First-principles data

| compound | case | method | remark | initial-state Ga 1s binding-energy shift (relative to its element's mean in the defect-free film) [eV] | initial-state Ga 1s binding-energy shift (relative to the same atom without the defect) [eV] |
|---|---|---|---|---|---|
| low-density non-crystalline InGaZnO4 (mass density 4.75 g/cm³) | Ga atom (bonded to 4 O; 2.44 Å from the defect) at interstitial H (charge +1; as a hydroxyl; nearest metals Ga at 2.4 Å, In at 2.7 Å, Zn at 2.9 Å, In at 2.9 Å and Zn at 3.2 Å) | r2SCAN meta-GGA | not checked against measurements; a learned potential made the glass; without the cell's charged background, about 0.2 eV higher per unit of positive charge; with the core hole its sign may differ | 0.22 | 0.58 |